Q: What does GGA-PBE give for ScInAl2O6 (space group R3)?
A: The alloy formation enthalpy from the R3c parent compounds InAlO$_{3}$ and ScAlO$_{3}$ is 5.266 meV atom⁻¹.